DFT results

Task: estimate the transition-state theory on r2SCAN+rVV10 result for the reaction [C6H6N]* + HfCl4 → Cl* + [C6H6N]HfCl3* at a full inhibitor layer of aniline (bound by aniline → C6H6N* + ½ H2; 3.7 per nm²) on clean (110) surface of copper (surface cell area 1.08 nm², p = 10 Pa) (remark: not checked against measurements; the product can fall back, so it assumes a further step that takes 1 s; the top may be a constrained point on the way into the layer; with estimated vibrations).
Answer: log10 of the net rate per site in s⁻¹, ignoring competing reactions (150 °C) -8.8, log10 of the net rate per site in s⁻¹, ignoring competing reactions (250 °C) -9.5 and log10 of the net rate per site in s⁻¹, ignoring competing reactions (350 °C) -9.9

Task: estimate the r2SCAN+rVV10 result for tetrakis(ethylmethylamido)hafnium adsorbed on 2×1-reconstructed Si(100) with both atoms of each dimer terminated by one Cl apiece (1.18 nm² supercell) (remark: an electron probably moves on adsorption; crowded by its periodic images).
Answer: shortest distance from the molecule's H to the surface's Cl 2.82 Å

Q: What does transition-state theory on r2SCAN+rVV10 give for the reaction N-H* + Hf(NMe2)4 → N-Hf(NMe2)3* + HNMe2 (Hf(NMe2)4 = tetrakis(dimethylamido)hafnium) on aminated m-HfO$_{2}$(001) with 3.8 bridging NH$_{2}$/nm² and 3.8 bridging OH/nm² (surface cell area 1.06 nm², p = 10 Pa) (remark: this method missed its lab check on sticking probabilities; crowded by its periodic images; the slab has a lower form; with estimated vibrations)?
A: The log10 of the net rate per site in s⁻¹, ignoring competing reactions (150 °C) is 4.0, the log10 of the net rate per site in s⁻¹, ignoring competing reactions (250 °C) is 2.6, the log10 of the net rate per site in s⁻¹, ignoring competing reactions (350 °C) is 1.2 and the log10 of the net rate per site in s⁻¹, ignoring competing reactions (450 °C) is 0.2.

Task: estimate the transition-state theory on r2SCAN+rVV10 result for the reaction C3H9Si* → CH3* + C2H6Si* at a full inhibitor layer of (dimethylamino)trimethylsilane (bound by SiMe3(NMe2) → SiC3H9* + C2H6N*; 1.1 per nm²) on O-precovered Ru(0001) (θ = 0.25 ML, hcp hollows, 2×2 structure) (1.76 nm² supercell) (remark: this method missed its lab check on layers' densities and losses; the products may lie far above their lowest places; with estimated vibrations).
Answer: log10 of the reverse rate constant in s⁻¹ (250 °C) 11.3

Q: What does r2SCAN+rVV10 give for H2 adsorbed on a full inhibitor layer of butylamine (bound by BuNH2 → C4H10N* + ½ H2; 5.6 per nm²) on clean (100) surface of TiN (1.78 nm² supercell) (remark: this method missed its lab check on layers' densities and losses)?
A: The molecular adsorption energy (negative if bound) is -0.10 eV.

Q: What does transition-state theory on r2SCAN+rVV10 give for (1,3-cyclohexadiene)(p-cymene)ruthenium adsorbed on amorphous MoO$_{3}$ surface bearing 4.1 OH groups per square nanometer, a model of the native oxide on Mo metal (1.46 nm² supercell) (remark: not checked against measurements; one patch of a glass that a learned potential made)?
A: The Arrhenius activation energy of molecular desorption (250 °C) is 1.78 eV, the log10 of the prefactor of molecular desorption in s⁻¹ (250 °C) is 18.7, the log10 of the rate constant of molecular desorption in s⁻¹ (150 °C) is -2.5, the log10 of the rate constant of molecular desorption in s⁻¹ (250 °C) is 1.6, the log10 of the rate constant of molecular desorption in s⁻¹ (350 °C) is 4.3 and the log10 of the rate constant of molecular desorption in s⁻¹ (450 °C) is 6.3.

Q: What does transition-state theory on ωB97M-V//r2SCAN+rVV10 give for the reaction O-H* + Ru(acac)2(CO)2 → O-Ru(acac)(CO)2* + Hacac (Ru(acac)2(CO)2 = bis(acetylacetonato)dicarbonylruthenium) at a full inhibitor layer of acetic acid (bound by AcOH + OH* → C2H3O2* + H2O; 0.7 per nm²) on methylated a-SiO$_{2}$ (SiOCH model) with 2.8 Si-CH$_{3}$ and 1.4 OH per nm² (surface cell area 1.45 nm², p = 10 Pa) (remark: not checked against measurements; crowded by its periodic images; from a constrained structure, not a true saddle; one patch of a glass that a learned potential made; the slab may have a lower form; the top may be a constrained point on the way into the layer; with estimated vibrations)?
A: The Arrhenius activation energy of the reaction from the adsorbed state (250 °C) is 1.88 eV and the log10 of the rate constant of the reaction from the adsorbed state in s⁻¹ (250 °C) is -6.5.

Q: What does optB88-vdW//r2SCAN+rVV10 give for the reaction Ru(EtCp)2 → C14H17Ru* + H* (by C-H scission; Ru(EtCp)2 = bis(ethylcyclopentadienyl)ruthenium) on bare (010) surface plane of NiSi (Pnma indexing, shortest cell edge along b) (1.13 nm² supercell) (remark: not checked against measurements; the slab has a lower form)?
A: The reaction energy (from the separated reactants to the adsorbed products) is -1.46 eV.